BiSnCu₂Au₂ [Cmmm, orthorhombic] by PET-OMat-S (machine-learned potential) -> E_form -0.05 eV/atom
Pt₂Ta₂GeSi [Pmc2₁, orthorhombic] by DFT-PBEsol -> E_form -0.63 eV/atom
Sn₂Pd₅Ag₅ [Pmm2, orthorhombic], Pmm2 configuration, 17% heteroatomic pairs by DFT-PBEsol -> E_form -0.22 eV/atom
MgTlSbBr₆ [P-31c, trigonal] by MS2 (remark: doubtful: it includes the strain energy of another functional's geometry) -> E_form -1.05 eV/atom